Calculated properties

1. amorphous InGaZnO₄ with a low mass density of 4.75 g cm⁻³, O atom (bonded to 2 In and 1 Ga at 1.83 to 2.14 Å), undefected host, quenched structure no. 6: r2SCAN with semicore states (remark: such values missed their lab check; a learned potential made the glass) ¹⁷O NMR quadrupolar coupling parameter C_Q 5.52 MHz
2. α-cristobalite SiO2(101) with 4.9 single silanols per nm², adsorbed product of the step O-SiMe2(NMe2)* + H2O2 → O-SiMe2(OOH)* + HNMe2 (earlier: SiMe2(NMe2)2 binds at O-H and loses NMe2 as HNMe2), coverage 0.61 per nm²: r2SCAN on r2SCAN+rVV10 geometries (remark: the product may have lower forms) vacuum-level shift upon adsorption (vs. the adsorbate-free surface) -0.15 eV